crystal	space group	functional	calculated smallest direct gap [eV]
triclinic C₉H₆FNO₃S	P1̄	PBEsol+D3	2.795